DFT results

CuPd2Ge (Pmmn, No. 59) by DFT-r2SCAN => formation energy -0.3 eV atom⁻¹
SrRb2F2I2 (I4/mmm, No. 139), constrained to the Rb2CaF2I2 lattice by DFT-PBEsol => K0 30 GPa